Computed values

| Formula | Symmetry | Functional | Result | measured |
|---|---|---|---|---|
| BaPtSn2Ge | I4mm | r2SCAN | Vzz at the Ba nucleus 3.52 ×10²¹ V/m²; (Vxx − Vyy)/Vzz at the Ba site 0.00; magnitude of e²qQ/h at the Ba site 20.1 MHz; highest Ba NQR frequency 10.1 MHz; Vzz at the Sn nucleus 21.2 ×10²¹ V/m²; (Vxx − Vyy)/Vzz at the Sn site 0.22 | - |
| Zr3Mn2Au | P4/mmm | r2SCAN | ρλ along the worst axis 15.0 ×10⁻¹⁶ Ω m²; transport spin polarization 30 % | - |
| Mg3IrAl3Ge2 | P-62m | r2SCAN | magnitude of e²qQ/h at the Al site 5.81 MHz; highest Al NQR frequency 1.61 MHz | - |
| FeBr2 | C2/m | r2SCAN+U+rVV10 | largest sphere-integrated spin magnetisation 3.64 μ_B | FeBr2 (P-3m1): ordered moment = 4.2 μB (for Fe, 4.2 K) |
| Mg6GaBi | Amm2 | r2SCAN | R(450 nm) 80 %; R(550 nm) 78 %; R(633 nm) 77 %; R(650 nm) 77 % | - |
| TiNb3Ga2 | Cmmm | r2SCAN | dip position in the reflection spectrum 420 nm; reflectance at the local minimum of the reflection spectrum 51 % | - |
| BiSc2IrO8 | Cmmm | r2SCAN | elastic stiffness C44 76.2 GPa; elastic stiffness C55 101 GPa; elastic stiffness C66 29.0 GPa | - |
| Cu4Au3Ga4 | P1 | r2SCAN | minimum gold–gallium bond distance d_min 2.55 Å; minimum copper–gallium bond distance d_min 2.56 Å; minimum copper–gold bond distance d_min 2.65 Å | - |